DFT results

Ge monovacancy near the interface between GeO2 and Ge(001), 2.1 Å into the Ge from interface 1, at a site bonded to 4 Ge, Fermi level at the VBM of Ge, against Ge / HSE (remark: one site in one model; includes a wider rearrangement of the stack; its rebonding leaves an atom further out short of a bond; not converged with the cell's size; not checked against measurements) / formation energy (charge -4) 4.48 eV
NH2 on PF3-precovered Rh(111) (3.0 PF3/nm²), 1.01 nm² cell / r2SCAN+rVV10//rev-vdW-DF2 (remark: the same calculation in rev-vdW-DF2 missed its lab check on clean surfaces; the slab's lower magnetic state isn't used) / formation energy (against NH3(g) and H2(g)) -0.63 eV / change in adsorption energy from the clean surface (positive if weaker) -0.05 eV
arsenic vacancy near the interface between HfO2 and Ga-terminated GaAs(001), 1.8 Å into the GaAs from interface 1, the upper cation-terminated (001) face of GaAs against HfO2, at a site bonded to 4 Ga, Fermi level at the VBM of GaAs, against grey As / HSE (remark: one site in one model; not checked against measurements) / formation energy (charge +3) 1.96 eV / formation energy (charge +2) 2.32 eV / formation energy (charge +1) 2.06 eV / formation energy (charge 0) 2.93 eV / formation energy (charge -1) 3.83 eV
substitutional zinc (Zn_Al) near the interface in an amorphous Al2O3-on-InGaZn4O7 stack, both layers amorphous, 0.9 Å into the amorphous Al2O3 from interface 2, at a site bonded to 5 O, Fermi level at the VBM of amorphous InGaZn4O7, against hcp Zn and fcc Al / HSE (remark: one site in one model; a hybrid's energy for a metal is a doubtful reference; not checked against measurements) / formation energy (charge 0) 5.59 eV
Si vacancy near the SiO2/4H-SiC(1-100) interface, 1.0 Å into the 4H-SiC from interface 1, at a site bonded to 3 C + 1 O, Fermi level at the VBM of 4H-SiC, against Si / HSE (remark: one site in one model; includes a wider rearrangement of the stack; its rebonding leaves an atom further out short of a bond; not converged with the cell's size; not checked against measurements) / formation energy (charge -2) 11.73 eV / formation energy (charge -3) 15.51 eV
SiH3SiHSiH3(ads) on NiSi2(111) (Si-term., 5.2 CH2CHCH2/nm² preadsorbed), 1.15 nm² cell / r2SCAN+rVV10//rev-vdW-DF2 (remark: the same calculation in rev-vdW-DF2 missed its lab check on clean surfaces; the surface itself rearranges; the layer has a lower arrangement that the search missed; the search may have missed a lower arrangement of the layer) / formation energy (against SiH4(g) and H2(g)) 0.47 eV / change in adsorption energy from the clean surface (positive if weaker) 1.37 eV
Al(CH3)2 adsorbed on Al-terminated θ-CuAl2(001) precovered with 1.1 iPr-amd per nm², 1.83 nm² cell, iPr-amd: N,N'-diisopropylacetamidinate / r2SCAN+rVV10//rev-vdW-DF2 (remark: the same calculation in rev-vdW-DF2 missed its lab check on clean surfaces) / formation energy (against Al(s), CH4(g) and H2(g)) 0.82 eV
O interstitial near the m-ZrO2(001)/a-SiO2 interface, 2.4 Å into the monoclinic ZrO2 from interface 1, bonded to 1 O at charge +2, bonded to 1 Si + 1 Zr at charge -2, Fermi level at the VBM of monoclinic ZrO2, against O2 molecules / r²SCAN (remark: one site in one model; the defect moves or rebonds away from this site; not checked against measurements) / formation energy (charge +1) 0.31 eV / formation energy (charge 0) 0.75 eV / formation energy (charge -1) 2.35 eV / formation energy (charge -2) 3.69 eV